First-principles data

[r2SCAN+rVV10 with HSE06 band edges] rhombohedral Sb2Te3 (space group R-3m), Zn on Sb's site, with the pure elements as reservoirs (remark: an unsure finite-size correction; not checked against measurements): E_form (EF at midgap) = -0.45 eV, energetically most favorable charge state, Fermi level halfway between VBM and CBM = -1 e
[HSE06] monoclinic ordered Sc0.125Al0.875N (space group Cm), point defect Mo_Al, chemically ordered alloy, 2a site, 4 N neighbors, mean bond length 1.91 Å, elemental reservoirs (remark: a hybrid suits this metal reservoir poorly; not checked against measurements): E_form (EF at midgap) = 3.89 eV, energetically most favorable charge state, Fermi level halfway between VBM and CBM = 1 e, E_form at the VBM (q = +3) = -1.76 eV, E_form at the VBM (q = +2) = -0.66 eV, E_form at the VBM (q = +1) = 1.21 eV, E_form at the VBM (q = 0) = 4.70 eV
[r2SCAN with HSE06 band edges] triclinic ordered Hf0.5Zr0.5O2 (space group P-1), point defect W_i, ordered compound, μi set to the pure elements (remark: a lower state may be missing; not checked against measurements): E_form (EF at midgap) = 4.05 eV, energetically most favorable charge state, Fermi level halfway between VBM and CBM = 3 e
[HSE06] alpha-quartz silica (space group P3_221), point defect C_i, chemical potentials referenced to the elemental phases (remark: a lower state may be missing; not checked against measurements): E_form (EF at midgap) = 4.95 eV, energetically most favorable charge state, Fermi level halfway between VBM and CBM = 0.00 e, E_form at the VBM (q = +4) = -1.85 eV, E_form at the VBM (q = +2) = -0.68 eV, E_form at the VBM (q = 0) = 4.95 eV, E_form at the VBM (q = -1) = 10.55 eV
[rev-vdW-DF2 with HSE06 band edges] rhombohedral indium gallium zinc oxide (space group R3m), point defect Cr_Ga, chemical potentials referenced to the elemental phases (remark: not checked against measurements): E_form (EF at midgap) = -0.20 eV, energetically most favorable charge state, Fermi level halfway between VBM and CBM = 1 e
[rev-vdW-DF2 with HSE06 band edges] tetragonal zirconia (space group P4_2/nmc), point defect Si_i, chemical potentials referenced to the elemental phases (remark: a lower state may be missing; an unsure finite-size correction; not checked against measurements): E_form (EF at midgap) = -0.43 eV, energetically most favorable charge state, Fermi level halfway between VBM and CBM = 4 e
[rev-vdW-DF2 with HSE06 band edges] YAG (YAG), point defect W_Al, Wyckoff site 16a, coordination number 6 with O ligands, mean distance 1.92 Å, each chemical potential equal to the energy per atom of the pure element (remark: not checked against measurements): E_form (EF at midgap) = 4.28 eV, energetically most favorable charge state, Fermi level halfway between VBM and CBM = 2 e
[rev-vdW-DF2 with HSE06 band edges] indium antimonide, point defect Si_In, chemical potentials referenced to the elemental phases (remark: an unsure finite-size correction; not checked against measurements): E_form (EF at midgap) = 0.66 eV, energetically most favorable charge state, Fermi level halfway between VBM and CBM = 1 e
[rev-vdW-DF2 with HSE06 band edges] cubic ordered In0.75Al0.25As (space group P-43m), point defect Ga_Al, ordered compound, μi set to the pure elements (remark: not checked against measurements): E_form (EF at midgap) = 0.40 eV, energetically most favorable charge state, Fermi level halfway between VBM and CBM = 0.00 e
[r2SCAN with HSE06 band edges] magnesium oxide, point defect Hf_Mg, chemical potentials referenced to the elemental phases (remark: not checked against measurements): E_form (EF at midgap) = -0.65 eV, energetically most favorable charge state, Fermi level halfway between VBM and CBM = 2 e
[rev-vdW-DF2 with HSE06 band edges] alpha-silicon nitride, point defect Na_i, chemical potentials referenced to the elemental phases (remark: a lower state may be missing; not checked against measurements): E_form (EF at midgap) = -0.17 eV, energetically most favorable charge state, Fermi level halfway between VBM and CBM = 1 e
[rev-vdW-DF2 with HSE06 band edges] As2Se3 (space group C2/m), Mg on As's site, on the 4i site with 6 Se neighbours at a mean 2.68 Å, with the pure elements as reservoirs (remark: not checked against measurements): E_form (EF at midgap) = -2.10 eV, energetically most favorable charge state, Fermi level halfway between VBM and CBM = -1 e